formula & symmetry & system & method & result \\
\hline
FeS$_2$O$_6$ & P$\bar{1}$ & - & r²SCAN+U & net magnetic moment μ 0.0 μB/atom \\
Sn$_7$ZrO$_{16}$ & P2/m & temperature: 300 & Boltzmann equation in PET-MAD, on a structure that the potential relaxed and DFT didn't & direction-averaged lattice thermal conductivity at 300 K from the phonon BTE with a machine-learning interatomic potential 29.60 W m-1 K-1; κ$_{ph}$ at 300 K along the most thermally conductive direction, from the BTE using a machine learning potential (MLP) 41.48 W m-1 K-1; lowest directional lattice thermal conductivity at 300 K from the Boltzmann transport equation with a machine-learning interatomic potential 22.91 W m-1 K-1; lattice thermal conductivity anisotropy ratio κ$_{max}$/κ$_{min}$ at 300 K (BTE, machine-learned potential) 1.81; MLIP-BTE average κ$_{lat}$ at 300 K with no isotope scattering 31.02 W m-1 K-1; mean relative phonon linewidth at 300 K (BTE, machine-learning potential) 0.82 % \\
Al$_2$InF$_9$ & P321 & - & r²SCAN & mass density 3.85 g cm⁻³; E$_{hull}$ (compound itself excluded from the hull) 28 meV/atom; E$_{coh}$ 4.94 eV atom⁻¹ \\
Os$_3$NiCaSb$_{12}$ & R$\bar{3}$ & - & r²SCAN & net magnetic moment μ 0.0 μB/atom \\
Fe2CoNi & Fm-3m & compare: mixture & GGA-PBEsol & GGA-PBEsol atomic volume 11.02 A^3/atom; energy of formation ΔE$_f$ (GGA-PBEsol) 0.072 eV atom⁻¹; PBEsol max. site moment 2.70 Bohr magnetons \\
NiCo2(AsO4)2 & C2/m & transition: Néel & HSE06 fit to orders & Weiss temperature θ from exchange constants fitted to HSE06 spin-configuration energies -4 K \\
TiPtBa$_2$O$_6$ & Fm$\bar{3}$m & - & r²SCAN+U & modulus of rigidity 99 GPa; modulus of elasticity 251 GPa \\
Hg2MnTe3 & Imm2 & - & r²SCAN & net magnetic moment μ 0.0 μB/atom \\
LiAsTe$_2$ & R$\bar{3}$ & - & r²SCAN & mass density 4.61 g cm⁻³; E$_{hull}$ (compound itself excluded from the hull) 39 meV/atom; E$_{coh}$ 2.66 eV atom⁻¹ \\
MgY$_3$LiAs$_4$ & R3m & temperature: 300 & r²SCAN+rVV10 & lattice thermal conductivity along the most conductive direction at 300 K (BTE, r2SCAN) 12.17 W m-1 K-1; average lattice thermal conductivity κ$_L$ at 300 K without isotope scattering (Boltzmann transport equation, r2SCAN) 11.10 W m-1 K-1; proportion of heat-carrying phonon scattering due to four-phonon interactions in an r2SCAN BTE calculation at 300 K 9.3 %; phonon mean free path at 50% cumulative lattice thermal conductivity at 300 K (BTE, r2SCAN) 38.9 nm; lattice thermal conductivity along the a axis at 300 K from the Boltzmann transport equation with r2SCAN 12.17 W m-1 K-1; κ$_{lat}$,b (300 K, BTE, r2SCAN) 12.17 W m-1 K-1 \\
InLiTe$_2$ & Pmc2$_1$ & - & r²SCAN+rVV10 & heat of formation -0.7 eV atom⁻¹ \\
BaZn$_2$As$_2$O$_8$ & R$\bar{3}$ & temperature: 300 & r²SCAN & lattice thermal conductivity along [001] at 300 K obtained by solving the BTE with r2SCAN force constants 1.35 W m-1 K-1 \\
HgCa$_2$As$_2$ & Cmc2$_1$ & - & r²SCAN & net magnetic moment μ 0.0 μB/atom \\
L12 Co$_3$V & - & - & r²SCAN & maximum local moment m$_{max}$ 1.13 Bohr magnetons; net magnetization 0.50 T; absolute value of the spin polarization at E$_F$ 93 % \\
SnAs & P6$_3$/mmc & - & r²SCAN & net magnetic moment μ 0.0 μB/atom \\
LaRhC & P42/mmc & - & r²SCAN & average volume per atom 19 A^3/atom \\
MgPdSn & F-43m & - & GGA-PBEsol & net magnetic moment μ 0.0 μB/atom \\
AlCa$_2$NaSe$_4$ & Pmn2$_1$ & - & r²SCAN & average volume per atom 25 A^3/atom \\
BeS2 & Pa-3 & (100) surface & r²SCAN & surface formation energy 0.2 J/m^2 \\
K4PbGe3 & P-43n & - & HSE & calculated min. direct gap 1.38 eV \\
trigonal ZnB4N4 & P-3m1 & - & r²SCAN+rVV10 & average volume per atom 10 A^3/atom \\
VTc4Si3 & I4/mcm & (211) surface & r²SCAN & surface formation energy 2.3 J/m^2 \\
LaReN2 & I-42d & - & r²SCAN & heat of formation -0.5 eV atom⁻¹ \\
WOs3 & P63/mmc & - & r²SCAN & average volume per atom 14 A^3/atom \\
ReMoN & P6$_3$mc & - & GGA-PBEsol & bulk modulus 385 GPa \\
PtPd$_2$CaO$_6$ & Cmmm & - & r²SCAN & heat of formation -1.2 eV atom⁻¹ \\
WCu$_2$O$_4$ & R$\bar{3}$ & - & r²SCAN & mass density 6.49 g cm⁻³; E$_{hull}$ (compound itself excluded from the hull) 124 meV/atom; E$_{coh}$ 5.29 eV atom⁻¹ \\
Bi$_3$Pt$_2$PdIr$_6$Hf$_6$Sc$_3$Sb$_6$ & Imm2 & - & r²SCAN & heat of formation -1.0 eV atom⁻¹ \\
AuAgLi$_2$ & Fm$\bar{3}$m & - & GGA-PBEsol & net magnetic moment μ 0.0 μB/atom \\
Be$_2$MgS$_3$ & Cmc2$_1$ & - & G0W0@r²SCAN & smallest direct bandgap in single-shot GW (G₀W₀) with spin–orbit effects 5.90 eV; calculated difference between the direct and fundamental band gaps (G0W0+SOC) 0.00 eV \\
CuNiV2O7 & P21/c & temperature: 300 & Boltzmann equation in r²SCAN & mean relative phonon linewidth at 300 K (r2SCAN) 1.9 %; r2SCAN BTE coherent share of κ$_{lat}$ at 300 K 10.88 % \\
Mn$_2$NTe & Cmcm & - & r²SCAN & bulk modulus 31 GPa \\